A (10-11) slab of tetraindium tritelluride (In4Te3) in R-3m, #166 (film thickness 11.1 Å) was studied in DFT-r2SCAN (remark: doubtful: it includes the strain energy of another functional's geometry), where its surface energy γ equals 0.28 J m⁻².